Q: What does r2SCAN+rVV10 give for Hf0.5Zr0.5O2 in the tetragonal P42/nmc phase (clamped to the polar phase's (011) plane at -2% biaxial strain, in its own lowest orientation, one quasi-random Hf16Zr16O64 cell) (remark: this method missed its lab check)?
A: The energy above the polar Pca2_1 film is 38.8 meV per formula unit.

Q: What does r²SCAN give for Au at the Σ3 (110) twist grain boundary in bcc Mo (one solute atom per 0.84 nm²) (remark: only its sign was checked against measurements)?
A: The Rice-Wang ΔW_sep per solute, no solute migration to a better surface site after cleavage (< 0 embrittling) is -1.26 eV and the areal change in separation energy caused by the solute, with no solute rearrangement to other sites on the fracture surface is -0.24 J/m^2.

Task: estimate the rev-vdW-DF2 result for outward diffusion of N at the Al/Ni-terminated NiAl(110) surface (the most weakly bound atom of an adsorbed layer of 10.0 N atoms/nm² (7 per cell), with the others left on the surface, from its most stable site up to 2.15 Å deep to that on the surface) (remark: not checked against measurements; the layer reconstructs the surface, and other reconstructions may be lower; not the effective barrier, as the route passes a lower minimum that would trap the atom).
Answer: energy of the saddle point relative to the starting site, without zero-point energy 0.95 eV

Task: estimate the HSE06 result for interstitial Fe in rhombohedral BaTiO3 (space group R3m) (remark: a lower state may be missing; a charge may not be stable; less sure for a partly filled d or f shell; the host's gap is unsure; this method missed its lab check).
Answer: (+2/+1) charge transition level above the VBM 3.37 eV and (+2/+1) charge transition level below the CBM 0.79 eV